Computed values

[hybrid DFT (HSE06)] ferroelectric orthorhombic HfO2, point defect Ti_Hf, total magnetization (μB): 1 for q = -1, 2 for q = -2 (remark: such energies were too low in their lab check): vertical optical transition energy for electron ionization at q = -2 = 1.84 eV, vertical transition energy for radiative hole capture, initial charge state -2 = 4.25 eV